Simulation summary

Formula	Space group	Case	Method	Remark	Result
Al2CS	I-42d, no. 122	aluminum monovacancy (V_Al)	r²SCAN with HSE06 band edges	further charges may be stable	free-to-bound emission linewidth at room temperature (electron capture in charge state +2) 0.42 eV
trigonal antimony triiodide	-	selenium atom occupying an iodine lattice site (Se_I), at the chemical potentials of the host's decomposition phases	r²SCAN+rVV10 with HSE06 band edges	further charges may be stable	formation energy at the VBM for charge state +3 0.99 eV; formation energy at the VBM for charge state +2 0.96 eV; formation energy at the VBM for charge state +1 1.24 eV; formation energy at the VBM for charge state -1 1.54 eV